First-principles data

With HSE06, we obtain for the (100) surface of tetragonal ordered In0.2Al0.8Sb (space group I-4) (14.8 Å film) an ionization potential of 4.9 eV.
Calculations on the (010) surface of monoclinic In2Ga3N3As2 (space group Cm) (5.4 Å film) with r2SCAN+D3(BJ)-ATM yield an ionization potential of 5.3 eV.
Calculations on the (001) surface of CuPdBiSe3 (space group P212121) (13.3 Å film) with HSE12 yield an ionization potential of 5.8 eV.
With LDA, we obtain for an isolated sheet of ScTeI an ionization potential of 5.5 eV.
Calculations on the (110) surface of FrInO2 (space group I-42d) (15.7 Å film) with MS-PBEl yield an ionization potential of 4.3 eV.
Calculations on the (001) surface of scheelite-type ScVO4 (space group I41/a) (7.9 Å film) with r2SCAN+D3(BJ) yield an ionization potential of 8.1 eV.
Calculations on the (001) surface of monoclinic La2CrO6 (space group C2/c) (4.0 Å film) with PBEsol yield an ionization potential of 5.4 eV.
Calculations on the (100) surface of tetragonal In2GaPSb2 (space group I-4m2) (8.7 Å film) with PBEsol yield an ionization potential of 4.6 eV.